Computed values

| compound | functional | shortest Mg-Mg distance [Å] | minimum interatomic distance between Mg and O [Å] | shortest O-O distance [Å] |
|---|---|---|---|---|
| the Σ9 (114)[1-10] symmetric tilt grain boundary in rock-salt MgO | r²SCAN | 2.78 | 1.86 | 2.82 |